Computed values

Task: estimate the HSE06 result for O vacancy near the amorphous Al2O3/amorphous SiO2 interface (distance from interface 1 into the amorphous SiO2: 0.5 Å) (remark: one site in one model; a lower state of another sort isn't counted; this method missed its lab check).
Answer: Fermi level above the amorphous Al2O3 VBM at which charge states +2 and 0 have equal formation energy 2.06 eV